Formula  Space group  Method  Result
K2MgTe2  Ibam  r2SCAN+rVV10  electron density of states mass 0.26 m_e; effective density of conduction states at 300 K 3.2e+18 per cm³; distance to the next conduction band 0.72 eV; hole mass 2.4 m_e; hole density of states mass 4.2 m_e; effective density of valence states at 300 K 2.2e+20 per cm³
Na3Sr(BO3)2  P-3m1  r2SCAN  volume 13.8 Å³ per atom
Pd3Pt2Au  P4/mmm  r2SCAN  elastic constant (C11) 298 GPa; elastic constant (C12) 134 GPa; elastic constant (C13) 180 GPa; elastic constant (C33) 237 GPa; elastic constant (C44) 75.1 GPa; elastic constant (C66) 31.4 GPa
RbBiCr2O8  Pnna  HSE06  theoretical band gap 3.39 eV
Y9Al5S21  R3  r2SCAN  mean Bader charge (Y) 2.06 e; mean Bader charge (Al) 2.36 e; mean Bader charge (S) -1.45 e
Ta3AlB4  Pmmm  r2SCAN  interband ε2 (0.5 eV) 50; interband ε2 (0.75 eV) 39; interband ε2 (1 eV) 28; interband ε2 (1.25 eV) 20; interband ε2 (1.5 eV) 16; interband ε2 (2 eV) 24
Ta2VF12  P-1  r2SCAN+U+rVV10  gap slope with pressure -75.1 meV/GPa; theoretical gap slope with log volume 1.69 eV; theoretical least direct gap slope with log volume 1.88 eV; log moment slope with log volume 0.00; hydrostatic bulk modulus 22.4 GPa
CsRbFeBr4  P-1  r2SCAN+U+rVV10  mean Bader basin volume (Cs) 40.0 Å³; mean Bader basin volume (Rb) 28.4 Å³; mean Bader basin volume (Fe) 14.1 Å³; mean Bader basin volume (Br) 41.8 Å³
12R-Ba4ZrRu3O12  -  r2SCAN  hole mass (in the ab plane) 9.3 m_e; hole mass (along c) 6.7 m_e
MgIn2Bi  P4/mmm  r2SCAN+rVV10  mean Bader charge (Mg) 1.43 e; mean Bader charge (In) -0.13 e; mean Bader charge (Bi) -1.16 e
Mg3Hf2Ni2  Cmmm  r2SCAN  bulk modulus 71 GPa
Ba2PdSn3  Fmmm  r2SCAN  absorption of a small sphere in water (400 to 700 nm) 16 μm²/μm³; absorption of a small sphere in water (700 to 1350 nm) 6.9 μm²/μm³